First-principles data

At the r2SCAN+rVV10 level, Ag4CdCl8 (space group R-3) shows a NN Ag–Cl separation of 2.53 Å and a NN Cd–Cl separation of 2.64 Å. At the r²SCAN level, Au3Sb2 (space group P-3m1) shows a NN Au–Sb separation of 2.80 Å. According to r2SCAN+U+rVV10, the magnesium manganese iodide MgMn2I6 (space group C2/m) has a NN Mg–I separation of 2.92 Å and a NN Mn–I separation of 2.92 Å. At the r²SCAN level, Zr2V3Co (space group Amm2) shows a NN V–Co separation of 2.40 Å, a V–V nearest-neighbor distance of 2.51 Å, a NN Zr–V separation of 2.83 Å and a NN Zr–Co separation of 2.90 Å. According to r²SCAN, ordered Na0.75Li0.25AgCl2 (space group R-3m) has a NN Li–Cl separation of 2.70 Å, a NN Ag–Cl separation of 2.76 Å and a NN Na–Cl separation of 2.77 Å. At the r2SCAN+rVV10 level, the barium lanthanum telluride BaLa2Te3 (space group Immm) shows a NN La–Te separation of 3.25 Å and a NN Ba–Te separation of 3.32 Å. According to r2SCAN+U, the barium nickel chromium oxide BaNiCr2O8 (space group R-3) has a NN Cr–O separation of 1.64 Å, a NN Ni–O separation of 2.04 Å and a NN Ba–O separation of 2.91 Å. According to r²SCAN, Nb6FeAl (space group Pm-3) has a Nb–Nb nearest-neighbor distance of 2.51 Å, a NN Nb–Fe separation of 2.86 Å and a NN Nb–Al separation of 2.89 Å. According to r²SCAN, Na3WO3F3 (space group R3) has a NN W–O separation of 1.77 Å, a NN W–F separation of 2.10 Å, a NN Na–F separation of 2.27 Å and a NN Na–O separation of 2.33 Å. According to r²SCAN, intermetallic Y2Ni15Zn2 (space group R-3m) has a Ni–Ni nearest-neighbor distance of 2.37 Å, a Zn–Zn nearest-neighbor distance of 2.40 Å and a NN Y–Ni separation of 2.92 Å. According to r²SCAN, Rb2Si4O9 (space group P63/m) has a NN Si–O separation of 1.60 Å and a NN Rb–O separation of 2.93 Å. According to r²SCAN, the protactinium uranium oxide PaU2O8 (space group Pmma) has a NN U–O separation of 2.05 Å and a NN Pa–O separation of 2.08 Å. At the r²SCAN level, CsPm3F10 (space group Fm-3m) shows a NN Pm–F separation of 2.30 Å and a NN Cs–F separation of 2.94 Å. According to r2SCAN+U+rVV10, the thallium rhodium vanadium chloride TlRhVCl6 (space group P312) has a NN Rh–Cl separation of 2.36 Å, a NN V–Cl separation of 2.47 Å and a NN Tl–Cl separation of 3.13 Å. At the r2SCAN+rVV10 level, C28H20N2O4 (space group P-1) shows a NN C–H separation of 1.08 Å, a NN C–O separation of 1.21 Å, a NN C–N separation of 1.29 Å and a C–C nearest-neighbor distance of 1.38 Å. At the r²SCAN level, the gadolinium iron boride GdFe4B (space group P6/mmm) shows a NN Fe–B separation of 2.11 Å, a Fe–Fe nearest-neighbor distance of 2.50 Å, a NN Gd–B separation of 2.94 Å and a NN Gd–Fe separation of 2.94 Å.